Calculated properties

diamond cubic Si [Fd-3m], Sn on Si's site next to interstitial H, charge 0, spin 1/2, about C3v symmetry, nucleus: Si with 4 Si at 2.35 to 2.36 Å, 6.02 Å from the atom with the most spin, mean of 3 alike; r2SCAN on HSE06 geometries (remark: this charge is never the stable one; sensitive to the k-mesh; rough, as it's sensitive to the k-mesh; the isotropic part lacks core polarization); isotropic hyperfine constant a(²⁹Si) -7.29 MHz; A_dip(²⁹Si) (A∥ = A_iso + 2A_dip) -1.59 MHz
beta-Si3N4 [P63/m], Si on N's site next to interstitial O, charge 0, spin 1/2, on the N site with 3 Si at a mean 1.74 Å, about C1 symmetry, nucleus: Si with 4 N at 1.72 to 1.82 Å, 3.0 Å from the atom with the most spin; PBEsol on HSE06 geometries (remark: this charge is never the stable one; the isotropic part lacks core polarization); isotropic hyperfine constant a(²⁹Si) -22.3 MHz; A_dip(²⁹Si) (A∥ = A_iso + 2A_dip) -0.65 MHz
4H-SiC [P63mc], interstitial W, 4H polytype, charge +1, spin 1/2, about C3v symmetry, nucleus: Si with 4 C at 1.83 to 1.88 Å, 3.99 Å from the atom with the most spin, mean of 3 alike; DD-PBE0 on HSE06 geometries (remark: the isotropic part lacks core polarization); isotropic hyperfine constant a(²⁹Si) 3.09 MHz; A_dip(²⁹Si) (A∥ = A_iso + 2A_dip) -0.45 MHz
zinc-blende SiGe, Ge self-interstitial, an ordered alloy, charge +1, spin 1/2, about Cs symmetry, nucleus: Si with 4 Ge at 2.40 to 2.41 Å, 4.62 Å from the atom with the most spin; PBEsol on HSE06 geometries (remark: this charge is never the stable one; the isotropic part lacks core polarization); isotropic hyperfine constant a(²⁹Si) -67.9 MHz; A_dip(²⁹Si) (A∥ = A_iso + 2A_dip) -2.38 MHz
low quartz (SiO₂), oxygen–silicon divacancy (V_O–V_Si), charge +1, spin 1/2, about C1 symmetry, nucleus: Si with 4 O at 1.60 to 1.64 Å, 4.33 Å from the atom with the most spin; hybrid DFT (HSE06) (remark: this charge is never the stable one; the isotropic part lacks core polarization); isotropic hyperfine constant a(²⁹Si) 1.43 MHz; A_dip(²⁹Si) (A∥ = A_iso + 2A_dip) -0.28 MHz